Calculated properties

HSE06+SOC run on calcium phosphide (CaP3) in #2, electron transport finished: thermoelectric power (TEP) at 600 K with doping of 1e+18 per cubic centimetre = -252 μV K⁻¹, thermoelectric power (TEP) at 600 K with doping of 1e+19 per cubic centimetre = -193 μV K⁻¹, thermoelectric power (TEP) at 600 K with doping of 1e+20 per cubic centimetre = -69 μV K⁻¹
HSE06+SOC run on wurtzite InP in #186, mobile holes (h⁺) finished: thermoelectric power (TEP) at 600 K with doping of 1e+18 per cubic centimetre = 591 μV K⁻¹, thermoelectric power (TEP) at 600 K with doping of 1e+19 per cubic centimetre = 394 μV K⁻¹, thermoelectric power (TEP) at 600 K with doping of 1e+20 per cubic centimetre = 211 μV K⁻¹, thermoelectric power (TEP) at 600 K with doping of 1e+21 per cubic centimetre = 81 μV K⁻¹
r2SCAN+SOC run on B2Ga2O7Sr in #63, electron transport finished: thermoelectric power (TEP) at 600 K with doping of 1e+18 per cubic centimetre = -476 μV K⁻¹, thermoelectric power (TEP) at 600 K with doping of 1e+19 per cubic centimetre = -281 μV K⁻¹, thermoelectric power (TEP) at 600 K with doping of 1e+20 per cubic centimetre = -112 μV K⁻¹
HSE06+SOC run on CN2OSn2 in #56, electron transport finished: thermoelectric power (TEP) at 600 K with doping of 1e+18 per cubic centimetre = -565 μV K⁻¹, thermoelectric power (TEP) at 600 K with doping of 1e+19 per cubic centimetre = -369 μV K⁻¹, thermoelectric power (TEP) at 600 K with doping of 1e+20 per cubic centimetre = -188 μV K⁻¹, thermoelectric power (TEP) at 600 K with doping of 1e+21 per cubic centimetre = -74 μV K⁻¹
HSE06+SOC run on GeO16Sn7 in #71, electron transport finished: thermoelectric power (TEP) at 600 K with doping of 1e+18 per cubic centimetre = -397 μV K⁻¹, thermoelectric power (TEP) at 600 K with doping of 1e+19 per cubic centimetre = -207 μV K⁻¹, thermoelectric power (TEP) at 600 K with doping of 1e+20 per cubic centimetre = -66 μV K⁻¹
r2SCAN+SOC run on BaCa2P2 in P-3m1, holes finished: thermoelectric power (TEP) at 600 K with doping of 1e+18 per cubic centimetre = 822 μV K⁻¹, thermoelectric power (TEP) at 600 K with doping of 1e+19 per cubic centimetre = 624 μV K⁻¹, thermoelectric power (TEP) at 600 K with doping of 1e+20 per cubic centimetre = 426 μV K⁻¹, thermoelectric power (TEP) at 600 K with doping of 1e+21 per cubic centimetre = 229 μV K⁻¹
HSE06+SOC run on AsO5P in #15, electron transport finished: thermoelectric power (TEP) at 600 K with doping of 1e+18 per cubic centimetre = -552 μV K⁻¹, thermoelectric power (TEP) at 600 K with doping of 1e+19 per cubic centimetre = -355 μV K⁻¹, thermoelectric power (TEP) at 600 K with doping of 1e+20 per cubic centimetre = -172 μV K⁻¹, thermoelectric power (TEP) at 600 K with doping of 1e+21 per cubic centimetre = -57 μV K⁻¹
HSE06+SOC run on cinnabar-type HgO, mobile holes (h⁺) finished: thermoelectric power (TEP) at 600 K with doping of 1e+18 per cubic centimetre = 778 μV K⁻¹, thermoelectric power (TEP) at 600 K with doping of 1e+19 per cubic centimetre = 580 μV K⁻¹, thermoelectric power (TEP) at 600 K with doping of 1e+20 per cubic centimetre = 383 μV K⁻¹, thermoelectric power (TEP) at 600 K with doping of 1e+21 per cubic centimetre = 194 μV K⁻¹
r2SCAN+SOC run on thallium phosphide (TlP5) in #26, electron transport finished: thermoelectric power (TEP) at 600 K with doping of 1e+18 per cubic centimetre = -642 μV K⁻¹, thermoelectric power (TEP) at 600 K with doping of 1e+19 per cubic centimetre = -444 μV K⁻¹, thermoelectric power (TEP) at 600 K with doping of 1e+20 per cubic centimetre = -252 μV K⁻¹, thermoelectric power (TEP) at 600 K with doping of 1e+21 per cubic centimetre = -86 μV K⁻¹
HSE06+SOC run on S3SeSr4 in #123, mobile holes (h⁺) finished: thermoelectric power (TEP) at 600 K with doping of 1e+18 per cubic centimetre = 575 μV K⁻¹, thermoelectric power (TEP) at 600 K with doping of 1e+19 per cubic centimetre = 378 μV K⁻¹, thermoelectric power (TEP) at 600 K with doping of 1e+20 per cubic centimetre = 195 μV K⁻¹, thermoelectric power (TEP) at 600 K with doping of 1e+21 per cubic centimetre = 79 μV K⁻¹
HSE06+SOC run on intermetallic HfAuGa in #187, mobile holes (h⁺) finished: thermoelectric power (TEP) at 600 K with doping of 1e+18 per cubic centimetre = -17 μV K⁻¹, thermoelectric power (TEP) at 600 K with doping of 1e+19 per cubic centimetre = -16 μV K⁻¹, thermoelectric power (TEP) at 600 K with doping of 1e+20 per cubic centimetre = -15 μV K⁻¹, thermoelectric power (TEP) at 600 K with doping of 1e+21 per cubic centimetre = 4 μV K⁻¹
r2SCAN+SOC run on ScAlF6 in Fm-3m, electrons (remark: The electrons are so heavy that they may hop rather than move in bands, which the calculation assumes) finished: thermoelectric power (TEP) at 600 K with doping of 1e+18 per cubic centimetre = -912 μV K⁻¹, thermoelectric power (TEP) at 600 K with doping of 1e+19 per cubic centimetre = -713 μV K⁻¹, thermoelectric power (TEP) at 600 K with doping of 1e+20 per cubic centimetre = -515 μV K⁻¹, thermoelectric power (TEP) at 600 K with doping of 1e+21 per cubic centimetre = -316 μV K⁻¹